Simulation summary

RPBE//r2SCAN+rVV10 predicts that a neutral Sb atom on Si's site in biaxially strained H-passivated Si(001)-2×1 (ε = +1.5%) (periodic cell with a 2.44 nm² cross section) (remark: r2SCAN+rVV10 missed its lab check; a state is metallic, and so sensitive to the k-mesh) has a segregation energy, ninth to sixth atomic layer, negative values favorable of 0 eV and a segregation energy from the ninth atomic layer to the top atomic layer, with that site's H gone to the gas as ½ H2 (negative if favourable) of -1.39 eV.